gas-phase reaction GaEt3(NCMe) → GaEt3 + MeCN, NCMe: acetonitrile; PBE0-D3(BJ) (remark: this method missed its lab check); bond dissociation enthalpy at 298 K: 43.6 kJ/mol; reaction entropy at 298 K and 1 bar: 134 J/(mol K)
bare Si(001)-2×1 surface, reaction GeH4(g) → GeH3* + H* (dissociative adsorption; GeH3 goes to the Ge atom and H to the Si atom) at the two atoms of one dimer (bare Si and bare Ge), 2.36 nm² surface cell; r2SCAN+rVV10; length of the new Ge-Ge bond in the product: 2.41 Å; length of the new H-Si bond in the product: 1.49 Å